Simulation summary

DFT-PBEsol run on SnSi₂O₆ [#21] (remark: doubtful) finished: directional harmonic mean hole mass ⟨1/mh*⟩⁻¹ = 2.030 m0
PBE+D3(BJ) run on Hg₃S₂Se [#5] finished: formation enthalpy = -0.21 eV per atom